ordered Ga0.75Al0.25 in P4/mmm / DFT (PBE) / density of states within about 0.2 eV of the Fermi level: 0.400 states/eV per atom